First-principles data

crystal, symmetry, system, functional, remark, result
Rh3Pt5, I4/mmm, "neutral Pt-site vacancy (next to 6 Pt and 6 Rh), 32-atom cell, Rh-rich", PET-OMAD-S (machine-learned potential), -, ΔE_f 1.49 eV
MgBeHg8S4Se6, C2, -, MS-PBEl, -, computed E_g 0.00 eV
Ni2B, I4/mcm, "Na-on-Ni substitution, 1 in 16", HSE03, -, D(E) averaged from about 0.4 eV below to about 0.4 eV above E_F 0.393 states/eV per atom
Sr3PbTe4, P4/mmm, "neutral Sr interstitial, 32-atom cell, from the pure elements", r2SCAN-L, doubtful: it includes the strain energy of another functional's geometry, ΔE_f -0.40 eV